compound & space group & functional & remark & energy of mixing from In4GaN5 and In4GaAs5 in the I4/m structure [meV/atom] \\
\hline
In$_4$GaAs$_2$N$_3$ & C2/m, monoclinic & SCAN+rVV10 & doubtful: it includes the strain energy of another functional's geometry & 214.8 \\